{"compound": "CoSi2", "space_group": "Fm-3m", "system": "palladium replacing silicon", "method": "RPBE", "remark": "not checked against measurements", "formation energy above that of the most favorable Pd site, at the Co-rich extreme where the formation energy of a native defect falls to zero [eV]": 0.89, "formation energy above that of the most favorable Pd site, at the Si-rich extreme where the formation energy of a native defect falls to zero [eV]": 2.24, "ΔEf relative to the most stable Pd site (midpoint chemical potentials) [eV]": 1.56}